r²SCAN predicts that lithium tetrachlorogallate [P21/c, no. 14] has a mass density of 2.44 g/cm^3, an energy relative to competing phases of -43 meV/atom and a cohesive energy of 3.21 eV per atom.